First-principles data

At the DFT-r2SCAN level, interstitial Fe diffusion in rhombohedral perovskite AlLaO₃ (path: the lowest for long-range travel along one line, charge +3) (remark: rough, as the host's stress is far from linear; a rival form or path lies close; the supercell may bias an open shell's anisotropy; a doubtful electronic state; it may have changed its form; not checked against measurements) shows a migration barrier at +1% strain under uniaxial stress along [100] in the most favourable orientation of 2.085 eV.